DFT results

formula, symmetry, theory, remark, highest phonon wavenumber at q = 0 (without LO–TO splitting) [cm-1]
MoP2O7, "Pa-3, No. 205", r2SCAN+U, has imaginary modes; without LO-TO splitting, 1288
stannite Cu2ZnSiTe4, I-42m, r2SCAN+rVV10, without LO-TO splitting, 352
Rb3MnCl5, "I4/mcm, No. 140", r2SCAN+U+rVV10, without LO-TO splitting, 318
SrPdIn2, "Cmcm, No. 63", DFT-r2SCAN, without LO-TO splitting, 153
BaSrFeO4, "Cmcm, No. 63", r2SCAN+U, has imaginary modes; without LO-TO splitting, 502
Y2VO4(AsO4), "I-4m2, No. 119", DFT-r2SCAN, without LO-TO splitting, 912
CuZnP2O7, "P-1, No. 2", DFT-r2SCAN, without LO-TO splitting, 1167
perite (PbBiO2Cl), -, DFT-r2SCAN, without LO-TO splitting, 540
Mg3Zr2TiN6, "C2/m, No. 12", DFT-r2SCAN, has imaginary modes; without LO-TO splitting, 684
Ba3MgRhO6, "R-3c, No. 167", PBEsol+U, without LO-TO splitting, 589
BaGeSe2, "Pmc2_1, No. 26", r2SCAN+rVV10, without LO-TO splitting, 269
K3Sm(BO3)2, Pnma, DFT-r2SCAN, has imaginary modes; without LO-TO splitting, 1375